Calculations on TiGeSi (C2/c) with anisotropic Eliashberg theory in r2SCAN yield a superconducting temperature by anisotropic Eliashberg theory in r2SCAN, with any correction for spin-orbit coupling of 0.0 K.